[r2SCAN] low-density amorphous structure of InGaZnO4 at 4.75 grams per cubic centimetre, In atom (neighbours O at 2.08, 2.15, 2.17, 2.35 and 2.46 Å; nearest metal Ga at 2.96 Å; 2.09 Å from the defect) with the most spin in its sphere at an O vacancy (charge +1; the missing O was bonded to 2 In, 1 Ga and 1 Zn; nearest metals Ga at 2.1 Å, In at 2.1 Å, Zn at 2.6 Å, In at 2.6 Å and Zn at 3.5 Å) (remark: not checked against measurements; a learned potential made the glass; this method's Ga and In couplings were 30 to 70% too small in two measured radicals; the isotropic part lacks core polarization; this form is never the stable one in HSE06): isotropic ¹¹⁵In HFCC = 2007 MHz, A_min(¹¹⁵In) (hyperfine principal value of smallest magnitude) = 1964 MHz, ¹¹⁵In hyperfine coupling tensor principal component (intermediate in magnitude) = 1968 MHz, ¹¹⁵In hyperfine coupling tensor principal component (largest in magnitude) = 2091 MHz
[LDA on r2SCAN+rVV10 geometries] a free-standing (010) film of 6 cation layers cut from polar orthorhombic (Pca21) ZrO2, polar axis c, with 2 HCl taken up on each face per 27 Å² cell (remark: not checked against measurements): E_surf (mean of both faces, relative to the crystal and free HCl at 0 K) = -0.57 J/m², relative energy (references: bulk monoclinic P21/c and free HCl, 0 K) = -120.3 meV per cation, parent bulk phase energy with the monoclinic (P21/c) bulk set to zero = 40.1 meV per cation, ΔE per adsorbed HCl with respect to the clean film (negative when adsorption is favored) = -2.096 eV
[optB88-vdW//rev-vdW-DF2] elementary step H2* + I* → HI* + H* on Al3Ti(110) with Al termination (remark: the same calculation in rev-vdW-DF2 missed its lab check): E_act vs. separately adsorbed reactants = 1.51 eV
[rev-vdW-DF2] bond scission of adsorbed CH2CC that gives CHCC* and H* on ruthenium (0001) (remark: this method missed its lab check): barrier height from the adsorbed reactant to the transition state = 0.69 eV